Q: What does B3LYP-D4/C-PCM give for the intermediate in the aqueous oxidation of the Si-H bond of SiH2(SiH3)-H (a cluster model of silicon) by H2O2 with HF (3 further explicit waters, etchant at 1 mol/L, its parts already together, multistep oxidation; at this point: adduct)?
A: The r(Si–H_leaving) is 1.584 Å, the new Si–F bond length is 1.890 Å and the angle between the newly formed bond and the leaving-group bond is 180 °.